MoWRhCo (Pmmm), 1 + 1 superlattice / r2SCAN / average distance d_avg from Mo to the 12 nearest atoms 2.685 Å